| formula | system | functional | remark | log10 of the reactive sticking coefficient at 300 °C, neglecting site blocking by the layer |
|---|---|---|---|---|
| reaction MoH2Cp2* → MoH2(cyclo[CCHCHCHCH])(Cp)* + H* on Mo(110) precovered with 11.4 NH per nm² | periodic surface cell of 1.75 square nanometres | harmonic transition-state theory on r²SCAN+rVV10//rev-vdW-DF2 | the same calculation in rev-vdW-DF2 missed its lab check on clean surfaces' barriers; the layer rearranges into a higher form than its reference, and a lower one may exist; the barrier may be too low, as DFT didn't follow the whole path; may be too fast, as any rise to the separated fragments isn't counted | -8.5 |
| the reaction Ru(acac)2(CO)2* → Ru(acac)(CO)2* + acac* on Ru(0001) precovered with 7.5 H per nm² | 1.59 nm² cell, acac: acetylacetonate | harmonic transition-state theory on optB88-vdW//rev-vdW-DF2 | the same calculation in rev-vdW-DF2 missed its lab check on clean surfaces' barriers; any barrier to entering the layer is left out; the saddle is mainly another motion than the bond's breaking; may be too fast, as any rise to the separated fragments isn't counted | 0.0 |
| the reaction TiCpCl3* → Ti(cyclo[CCHCHCHCH])Cl3* + H* on Si-terminated C54-TiSi2(111) precovered with 7.3 CH3 per nm² | 1.36 nm² cell | harmonic transition-state theory on RPBE//rev-vdW-DF2 | the surface itself rearranges; counts from the reactant's rearranged layer; the top may be too high, as its layer is in a higher form than the reactant's; may include a further rebuilding of the surface; may be too fast, as any rise to the separated fragments isn't counted | -38.9 |
| the reaction NH3* → NH2* + H* on Rh(111) precovered with 1.3 acac per nm² | 1.57 nm² cell, acac: acetylacetonate | harmonic transition-state theory on rev-vdW-DF2 | this method missed its lab check on clean surfaces' barriers; any barrier to entering the layer is left out | -2.9 |
| reaction Ir(MeCp)(chd)* → Ir(cyclo[CH2CHCHCHCHCH])(MeCp)* + H* on Ir(111) precovered with 3.7 NH per nm² | 1.61 nm² cell, chd: 1,3-cyclohexadiene | harmonic transition-state theory on RPBE//rev-vdW-DF2 | the barrier may be too high, as the path starts above the reactants' lowest state; the layer rearranges into a higher form than its reference, and a lower one may exist; the search may have missed a lower arrangement of the layer; may be too fast, as any rise to the separated fragments isn't counted | -22.0 |
| the reaction SiH4* → SiH3* + H* on Si-terminated tetragonal MoSi2(112) precovered with 4.0 N(CH3)2 per nm² | 1.24 nm² cell | harmonic transition-state theory on RPBE//rev-vdW-DF2 | the saddle has no imaginary mode on a rigid slab | -18.1 |